First-principles data

indium zinc oxide (amorphous, 5 In per 1 Zn), O atom (bonded to 2 In and 1 Zn at 1.92 to 2.12 Å), pristine, quenched model 5 by LAK on r2SCAN geometries (remark: such values missed their lab check; a learned potential made the glass) -> electric quadrupole coupling constant C_Q of the O-17 nucleus 3.58 MHz
amorphous Ga-Zn oxide (Ga:Zn = 5:1), O atom (bonded to 2 Ga and 1 Zn; 2.73 Å from the defect) at interstitial H (charge +1; as a hydroxyl; nearest metals Ga at 2.3 Å, Zn at 2.3 Å, Ga at 2.6 Å, Ga at 2.7 Å and Ga at 2.8 Å) by HSE06 on r2SCAN geometries (remark: such values missed their lab check; a learned potential made the glass; includes a lasting rearrangement of the glass) -> electric quadrupole coupling constant C_Q of the O-17 nucleus -3.00 MHz
gallium zinc oxide (amorphous, 1 Ga per 1 Zn), O atom (bonded to 2 Ga and 2 Zn; 3.06 Å from the defect) at an O vacancy holding two H (charge 0; as two H on metals; the missing O was bonded to 2 Ga and 1 Zn; nearest metals Ga at 1.8 Å, Zn at 2.0 Å, Zn at 3.0 Å, Zn at 3.1 Å and Ga at 3.2 Å) by LAK on r2SCAN geometries (remark: such values missed their lab check; a learned potential made the glass; includes a lasting rearrangement of the glass) -> electric quadrupole coupling constant C_Q of the O-17 nucleus 2.54 MHz
amorphous In-Ga-Zn oxide (In:Ga:Zn = 2:1:3), O atom (bonded to 1 In and 3 Zn; 3.22 Å from the defect) at interstitial H (charge -1; as H on metal; nearest metals Zn at 1.7 Å, Zn at 1.7 Å, Zn at 2.6 Å, Zn at 2.7 Å and Zn at 3.0 Å) by LAK on r2SCAN geometries (remark: such values missed their lab check; a learned potential made the glass; usually not the lowest form at this charge; includes a lasting rearrangement of the glass) -> electric quadrupole coupling constant C_Q of the O-17 nucleus -1.22 MHz
gallium zinc oxide (amorphous, 1 Ga per 2 Zn), O atom (bonded to 3 Ga and 1 Zn; 2.68 Å from the defect) at interstitial H (charge -1; as H on metal; nearest metals Ga at 1.6 Å, Ga at 2.4 Å, Zn at 3.0 Å, Zn at 3.2 Å and Zn at 3.3 Å) by LAK on r2SCAN geometries (remark: such values missed their lab check; a learned potential made the glass; usually not the lowest form at this charge; includes a lasting rearrangement of the glass) -> electric quadrupole coupling constant C_Q of the O-17 nucleus 3.43 MHz
amorphous In-Ga-Zn oxide (In:Ga:Zn = 2:3:1), O atom (bonded to 1 In, 1 Ga and 2 Zn at 1.90 to 2.11 Å), defect-free, quenched sample 4 by LAK on r2SCAN geometries (remark: such values missed their lab check; a learned potential made the glass) -> electric quadrupole coupling constant C_Q of the O-17 nucleus -1.71 MHz
gallium zinc oxide (amorphous, 1 Ga per 5 Zn), O atom (bonded to 2 Ga and 1 Zn; 3.72 Å from the defect) at an O vacancy (charge +2; the missing O was bonded to 1 Ga and 3 Zn; nearest metals Zn at 2.2 Å, Zn at 2.4 Å, Zn at 2.8 Å, Ga at 2.9 Å and Ga at 3.1 Å) by DFT (r2SCAN) (remark: such values missed their lab check; a learned potential made the glass; includes a lasting rearrangement of the glass) -> electric quadrupole coupling constant C_Q of the O-17 nucleus 5.13 MHz, quadrupolar asymmetry 0.52
gallium zinc oxide (amorphous, 2 Ga per 1 Zn), O atom (bonded to 2 Ga and 1 Zn at 1.81 to 1.95 Å) (the lower in coupling of 2 such), pristine, quenched model 7 by r2SCAN with semicore states (remark: such values missed their lab check; a learned potential made the glass) -> electric quadrupole coupling constant C_Q of the O-17 nucleus 4.74 MHz
non-crystalline In–Ga–Zn oxide with [In]:[Ga]:[Zn] = 2:1:2, O atom (neighbours Zn at 1.86 Å (which has 4 O), Zn at 1.92 Å (4 O), In at 1.99 Å (4 O); 2.61 Å from the defect) at interstitial H (charge -1; as H on metal; nearest metals Zn at 1.7 Å, Zn at 1.8 Å, In at 3.0 Å, Ga at 3.0 Å and In at 3.2 Å) by DFT (r2SCAN) (remark: such values missed their lab check; a learned potential made the glass; usually not the lowest form at this charge) -> electric quadrupole coupling constant C_Q of the O-17 nucleus 5.91 MHz, quadrupolar asymmetry 0.50
indium gallium oxide (amorphous, 1 In per 5 Ga), O atom (bonded to 3 Ga; 3.94 Å from the defect) at interstitial H (charge -1; as H on metal; nearest metals Ga at 1.6 Å, Ga at 2.9 Å, In at 3.4 Å, In at 3.4 Å and Ga at 3.5 Å) by HSE06 on r2SCAN geometries (remark: such values missed their lab check; a learned potential made the glass; usually not the lowest form at this charge) -> electric quadrupole coupling constant C_Q of the O-17 nucleus 5.73 MHz
amorphous In-Zn oxide (In:Zn = 1:2), O atom (of a hydroxyl; neighbours Zn at 2.05 Å (which has 4 O), Zn at 2.10 Å (5 O), In at 2.30 Å (6 O); H at 0.969 Å; 0.97 Å from the defect) at interstitial H (charge +1; as a hydroxyl; nearest metals Zn at 2.4 Å, Zn at 2.5 Å, Zn at 2.6 Å, Zn at 2.7 Å and In at 2.7 Å) by LAK on r2SCAN geometries (remark: such values missed their lab check; a learned potential made the glass) -> electric quadrupole coupling constant C_Q of the O-17 nucleus -6.66 MHz, quadrupolar asymmetry 0.41
am-Ga2O3, O atom (bonded to 3 Ga at 1.83 to 2.01 Å), pristine, quenched model 5 by LAK on r2SCAN geometries (remark: such values missed their lab check; a learned potential made the glass) -> electric quadrupole coupling constant C_Q of the O-17 nucleus 5.52 MHz
indium zinc oxide (amorphous, 2 In per 1 Zn), O atom (bonded to 3 In and 1 Zn at 1.99 to 2.33 Å), pristine, quenched model 7 by LAK on r2SCAN geometries (remark: such values missed their lab check; a learned potential made the glass) -> electric quadrupole coupling constant C_Q of the O-17 nucleus -2.72 MHz
amorphous InGaZnO4 quenched at 3 K/ps, O atom (bonded to 1 In, 1 Ga and 1 Zn; 2.58 Å from the defect) at interstitial H (charge -1; as a hydroxyl; nearest metals Ga at 2.3 Å, Zn at 2.4 Å, Zn at 2.5 Å, Zn at 2.6 Å and In at 2.6 Å) by HSE06 on r2SCAN geometries (remark: such values missed their lab check; a learned potential made the glass; it may ionize in a larger cell; metals trap two of the electrons, and in HSE06 such forms are almost never as stable as charge +1) -> electric quadrupole coupling constant C_Q of the O-17 nucleus 5.42 MHz
non-crystalline In–Ga–Zn oxide with [In]:[Ga]:[Zn] = 3:1:2, O atom (bonded to 1 In and 3 Zn; 3.23 Å from the defect) at an O vacancy with one H 4.0 Å away (charge -1; as H on metal; the missing O was bonded to 2 In and 2 Zn; the metals nearest to the vacant site are In at 1.3 Å, In at 1.7 Å, In at 2.8 Å, Zn at 3.8 Å and Ga at 3.8 Å) by LAK on r2SCAN geometries (remark: such values missed their lab check; a learned potential made the glass; metals trap two of the electrons, and in HSE06 such forms are almost never as stable as charge +1) -> electric quadrupole coupling constant C_Q of the O-17 nucleus -2.46 MHz
amorphous In-Ga oxide (In:Ga = 1:2), O atom (bonded to 2 In and 2 Ga; 3.09 Å from the defect) at interstitial H (charge -1; as H on metal; nearest metals Ga at 1.7 Å, Ga at 1.9 Å, In at 3.3 Å, Ga at 3.4 Å and Ga at 3.4 Å) by HSE06 on r2SCAN geometries (remark: such values missed their lab check; a learned potential made the glass; usually not the lowest form at this charge) -> electric quadrupole coupling constant C_Q of the O-17 nucleus -3.62 MHz